LAK on r²SCAN geometries predicts that an O atom (bonded to 3 In; 2.77 Å from the defect) at an O vacancy holding two H (charge +2; as one H on metal and a hydroxyl; the missing O was bonded to 2 In and 2 Zn; nearest metals Zn at 1.7 Å, Zn at 1.9 Å, In at 2.9 Å, In at 3.4 Å and Ga at 3.5 Å) in amorphous InGaZnO4 (cooled at 270 K/ps) (remark: such values missed their lab check; a learned potential made the glass; includes a lasting rearrangement of the glass) has a ¹⁷O C_Q of 6.18 MHz.